DFT results

Within DFT (r2SCAN), a dilute Si solute in WCoP in Pnma (remark: it replaces P; with a chemical potential of -0.88 eV for the replaced atom) is found to have an impurity solution energy relative to its pure element of -0.65 eV.
A dilute Cu impurity in L12 CrPt3 in #221 was studied in DFT (r2SCAN) (remark: it replaces Cr; with a chemical potential of -1.19 eV for the replaced atom), where its impurity solution energy relative to its pure element equals -0.41 eV.
A dilute Rh impurity in Au in #225 was studied in DFT (r2SCAN) (remark: it replaces Au), where its impurity solution energy relative to its pure element equals 0.38 eV, its ΔH_sol at saturation equals 0.38 eV, its solute relaxation volume equals -4.2 Å³ per solute atom and its maximum binding energy between the solute and a neighbouring vacancy equals -0.18 eV.
A dilute Cu impurity in C14 TaFe2 was studied in DFT (r2SCAN) (remark: it replaces Fe; with a chemical potential of -0.05 eV for the replaced atom), where its impurity solution energy relative to its pure element equals 0.51 eV.